Computed values

1. bare tetragonal W2N(001), of the β-Mo2N type, etch step HBr(g) → Br (on 2 W) + H (on 1 W) (HBr splitting its H-Br bond, starting over W and N), surface area of 1.46 nm² per cell: RPBE//r²SCAN+rVV10 (remark: not checked against measurements; its electronic state is in doubt; the surface is metastable, as it has a lower form) E(product) − E(separated reactants) -2.13 eV
2. GaAlSb₂ (space group P4̄m2, tetragonal), Tiᵢ, ordered phase of the alloy: DD-RSH-CAM (remark: a lower state may be missing; a further charge may be stable; this method missed its lab check) most positive stable charge 2 e, lowest stable defect charge state 0.00 e
3. In-Zn-O in the amorphous phase (In:Zn at. ratio 5:1), O atom (bonded to 4 In; 3.23 Å from the defect) at two interstitial H from a split H2 (charge 0; as one H on metal and a hydroxyl; the metals nearest to either H are In at 1.8 Å, Zn at 2.3 Å, In at 2.6 Å, In at 2.8 Å and In at 3.2 Å): r²SCAN (remark: not checked against measurements; a learned potential made the glass; with the core hole its sign may differ) initial-state ΔBE(O 1s) vs. the O mean in the defect-free film -0.17 eV, initial-state O 1s core-level binding energy shift relative to the same atom in the defect-free structure -0.02 eV
4. zinc-blende ZnS, Ba_Zn: r²SCAN with HSE06 band edges lowest stable defect charge state 0.00 e
5. tungsten (W) (space group Im3̄m, cubic), periodically ordered alloy containing 1 In_W per 16 W lattice sites, W₁₅In cell in Pm-3m, no net charge, uniaxial-stress tension in [100], other stress components zero: RPBE true stress at 15% elongation 20.3 GPa, true stress at 16.4% elongation 20.4 GPa, true stress at 17.5% elongation 20.4 GPa, true stress at 18.8% elongation 19.8 GPa, true stress at 20% elongation 17.6 GPa
6. wurtzite gallium nitride (space group P6₃mc, hexagonal), nearest-neighbor Mn_Ga–Zn_Ga pair, charge 0, spin 3/2, about Cs symmetry, nucleus: Ga with 4 N at 1.94 to 1.98 Å, 3.18 Å from the atom with the most spin, mean of 2 alike: PBEsol on HSE06 geometries ⁶⁹Ga quadrupole coupling constant 8.12 MHz, ∫(ρ↑ − ρ↓) dV over the atom's Voronoi cell 0.008 electrons
7. PH on Al/Ru-terminated RuAl(110): rev-vdW-DF2 Bader charge on the adsorbate (net) -0.41 e, adsorption-induced work function shift Δφ for a surface area of 1.01 nm² per adsorbate 0.06 eV, highest unscaled harmonic adsorbate frequency ω_max 2025 cm^-1
8. zirconium diboride (ZrB₂) (space group P6/mmm, hexagonal), vacancy-mediated Na diffusion, substitutional on the Zr site, paired with V_Zr: r²SCAN Bader charge on Na at the saddle point 0.77 e, Na magnetic moment at the saddle point 0 μB, relaxation volume at the saddle point 1.7 Å^3, minimum Na-B distance at the transition state 2.44 angstrom, minimum Na-Zr distance at the transition state 2.56 angstrom
9. InAl₃P₄ (space group P4̄3m, cubic), Be_In, ordered phase of the alloy: HSE nearest-neighbor Be-P distance (charge state -1) 2.23 angstrom, off-center displacement of Be (charge state -1) 0.01 angstrom
10. Ca/Ti co-substituted wurtzite AlN with cation-site fractions of 16.7% Ca and 16.7% Ti, (0001) film, equibiaxial strain -3%, one SQS realization (Al₃₂Ca₈Ti₈N₄₈), lowest unconstrained path found for polarization switching in 48 f.u.: HSE06 on r²SCAN+rVV10 geometries theoretical E_gap (at the transition state) 2.65 eV
11. a-InGaZnO₄ with 6.9 surface OH sites per nm², band of the bend of OH bonded to Ga and In (mixed with the Si-O stretch of O bonded to Ga and Si; the higher in wavenumber of 2 such; one mode per cell) at the reacting site after the step O-SiH2(NHtBu)* + H2O → O-SiH2(OH)* + tBuNH2 (earlier: SiH2(NHtBu)2 binds at O-H and loses NHtBu as tBuNH2), in-plane cell area of 1.2 nm²: r²SCAN+rVV10 (remark: not checked against measurements; one small patch, and a learned potential made the glass; the product may have lower forms) absolute IR intensity A per cell (E-field perpendicular to the surface) 23 km/mol
12. AlClI₃ adsorbed on the ZrAl₃(110) surface, D0₂₃ structure, Al-terminated: r²SCAN+rVV10//rev-vdW-DF2 (remark: the same calculation in rev-vdW-DF2 missed its lab check; some starts fell apart, so it may be short-lived) formation energy (reference phases: Al(s), HCl(g), HI(g), H₂(g)) -6.25 eV